Computed values

Formula	Space group	Case	Theory	Result
Mg2SSe	I-42d	(110) surface, 8.2 Å film	DFT-HSE06	theoretical VBM–CBM gap 3.91 eV
monoclinic AgCd2GaSe4	Pm, #6	-	DFT-HSE06	theoretical energy gap between occupied and unoccupied states 0.049 eV